Task: estimate the DFT (PBE) result for hexagonal ScVPSb (P63mc, No. 186) (pressure: 5 GPa) (remark: doubtful).
Answer: density of states within about 0.2 eV of the Fermi energy 0.300 states/eV per atom

Q: What does DFT-LDA give for cubic La2RuAlO6 (Fm-3m, No. 225)?
A: The density of states within about 0.2 eV of the Fermi energy is 0.416 states/eV per atom.

Task: estimate the rev-vdW-DF2 result for a two-dimensional crystal of AgC12.
Answer: density of states within about 0.2 eV of the Fermi energy 0.075 states/eV per atom

Task: estimate the SCAN result for cubic Ni2InSn (Fm-3m, No. 225).
Answer: density of states within about 0.2 eV of the Fermi energy 0.324 states/eV per atom and mean Fermi speed 8.141 10⁵ m/s

Q: What does DFT (PBEsol) give for ScCo6InN2 (P4/mmm) (-3% biaxial strain in the (001) plane, other dimensions held)?
A: The density of states within about 0.2 eV of the Fermi energy is 0.750 states/eV per atom, the spin polarization near the Fermi level is -13.91 %, the largest single-site spin moment (m_max) is 0.774 μ_B, the strain energy per atom is 34.60 meV per atom and the average in-plane normal stress (+ tensile, − compressive) is -17.92 GPa.

Q: What does DFT-LDA give for orthorhombic CoPdGe2 (Pmn21, No. 31) (ε_[100] = -1.5%, uniaxial)?
A: The density of states within about 0.2 eV of the Fermi energy is 0.391 states/eV per atom, the strain energy per atom is 0.757 meV per atom and the uniaxial tensile stress (negative in compression) is -0.920 GPa.

Q: What does rSCAN give for trigonal PbSi4C4Sn (P3m1, No. 156) (+2.4% (0001) biaxial strain)?
A: The density of states within about 0.2 eV of the Fermi energy is 0.165 states/eV per atom.

Q: What does rev-vdW-DF2 give for orthorhombic WB4 (Immm, No. 71) (+1.5% (001) biaxial strain, out-of-plane dimension fixed)?
A: The density of states within about 0.2 eV of the Fermi energy is 0.087 states/eV per atom.

Task: estimate the DFT (PBE) result for rhombohedral GaAlNAs (R3m, No. 160) (ε_[0001] = +0.5%, uniaxial).
Answer: density of states within about 0.2 eV of the Fermi energy 0.161 states/eV per atom, mean Fermi speed 4.886 10⁵ m/s, strain energy per atom 0.245 meV per atom and uniaxial tensile stress (negative in compression) 0.939 GPa

Q: What does DFT (PBE) give for FePd (R-3m) (-2% biaxial strain in the (0001) plane)?
A: The density of states within about 0.2 eV of the Fermi energy is 0.752 states/eV per atom, the mean Fermi speed is 4.273 10⁵ m/s, the spin polarization near the Fermi level is -61.76 % and the largest single-site spin moment (m_max) is 2.877 μ_B.
In the lab, unstrained FePd (CuAuI type, P4/mmm) shows an ordered moment of 2.85 μB (for Fe).

Q: What does r2SCAN meta-GGA give for monoclinic TaW3Ag (Cm, No. 8) (pressure: 5 GPa)?
A: The density of states within about 0.2 eV of the Fermi energy is 0.603 states/eV per atom.

Task: estimate the DFT (PBE) result for tetragonal TiVO4 (I-4m2, No. 119) (I-4m2 symmetry prior to optimization).
Answer: density of states within about 0.2 eV of the Fermi energy 0.547 states/eV per atom, spin polarization near the Fermi level 95.22 % and largest single-site spin moment (m_max) 0.786 μ_B

Task: estimate the DFT-LDA result for tetragonal Ba2FeTaO6 (P4/mmm, No. 123) (+4.5% shear deformation between [001] and [110]).
Answer: density of states within about 0.2 eV of the Fermi energy 0.264 states/eV per atom, spin polarization near the Fermi level -42.25 %, largest single-site spin moment (m_max) 2.731 μ_B, strain energy per atom 8.888 meV per atom and shear stress 4.978 GPa

Q: What does WC give for cubic TaMnIrAl (F-43m, No. 216) (remark: doubtful)?
A: The density of states within about 0.2 eV of the Fermi energy is 0.035 states/eV per atom.

Q: What does DFT (PBEsol) give for tetragonal AgIn4 (I4/mmm, No. 139)?
A: The density of states within about 0.2 eV of the Fermi energy is 0.388 states/eV per atom.

Q: What does DFT (PBE) give for B2 CoFe (Pm-3m) (remark: doubtful)?
A: The density of states within about 0.2 eV of the Fermi energy is 0.719 states/eV per atom.